cubic BaTiO3 (space group Pm-3m)
functional: PBEsol
calculated smallest direct gap: 1.847 eV
lab value: band gap = 3.41 eV (thermal gap from high-temperature equilibrium conductivity (above 600 C), conductivity minimum vs PO2)

BaSnHf2O6 (space group P4/mmm), at 2 GPa
functional: PBEsol
calculated smallest direct gap: 3.122 eV